| compound | system | theory | remark | μ_Mn in the PAW sphere at defect charge state q = 0 [Bohr magnetons] |
|---|---|---|---|---|
| tetragonal TiPbO3 | Mn_Pb center | r2SCAN | this charge state isn't settled | 3.23 |